{"formula": "LaYSe2", "sg": "R3m", "xc": "r²SCAN+rVV10", "enthalpy of formation [eV atom⁻¹]": -2.1}
{"formula": "HgCrF5 (mercury chromium fluoride)", "sg": "C2/c", "xc": "r²SCAN+U", "average volume per atom [Å3/atom]": 14}
{"formula": "VCrP (vanadium chromium phosphide)", "sg": "Ima2", "xc": "r2SCAN", "calculated density [g/cm^3]": 6.23}
{"formula": "V14Al", "sg": "P42/mnm", "xc": "r2SCAN", "average volume per atom [Å3/atom]": 14}